Computed values

Compound & Symmetry & System & Method & Volume [Å³ per atom] \\
\hline
TaVTe$_{8}$ & P422 & under biaxial strain of +2.4% in the (110) plane & SevenNet-l3i5 (machine-learned potential) & 31.9 \\
Be$_{2}$Ir$_{4}$GaAl & R-3m & under biaxial strain of -0.8% in the (0001) plane & PET-OMat-S (machine-learned potential) & 12.5 \\